Calculated properties

Compound & Symmetry & Functional & Result \\
\hline
NdMn4Al8 & I4/mmm & r2SCAN & Nd 5d electron count per atom (filled states) 2.6; band center ε_5d − EF of occupied Nd states -2.50 eV; Mn 3d electron count per atom (filled states) 5.8; band center ε_3d − EF of occupied Mn states -2.44 eV; Al 3p electron count per atom (filled states) 2.3; band center ε_3p − EF of occupied Al states -3.56 eV \\
PdP2 & Pa-3 & r2SCAN & Pd 4d electron count per atom (filled states) 8.9; centre of gravity of the occupied Pd 4d states with respect to the top of the valence band -4.69 eV; P 3p electron count per atom (filled states) 3.5; centre of gravity of the occupied P 3p states with respect to the top of the valence band -4.02 eV \\